compound, symmetry, case, theory, remark, result
zinc-blende Ge0.5Si0.5, F-43m, "Rh substituting for Ge, ordered model, neutral, 1 unpaired electron, 1e20 defects/cm³", HSE06 (partly with r2SCAN force constants) + T-matrix and Boltzmann transport, "the same calculation in r2SCAN missed its lab check; leaves out scattering by the defect's spin or reorientation; rough, as its electronic state depends on the k-points; the real, disordered material conducts heat much less well", lattice thermal conductivity at 300 K with a boundary scattering length of 20 nm 7.75 W/(m K); lattice thermal conductivity at 300 K with a boundary scattering length of 100 nm 15.1 W/(m K); lattice thermal conductivity at 300 K with a boundary scattering length of 1000 nm 22.1 W/(m K)
4H-carborundum, P63mc, "Fe substituting for Si, 4H polytype, hexagonal (h) Si site, charge +2, 2 unpaired electrons, no free-carrier scattering, 1e20 defects/cm³, averaged over directions", r2SCAN + T-matrix and Boltzmann transport, this method missed its lab check on dopants that give free carriers; leaves out scattering by the defect's spin or reorientation, LTC at 300 K with the defect modelled solely by its mass difference ΔM 283 W/(m K)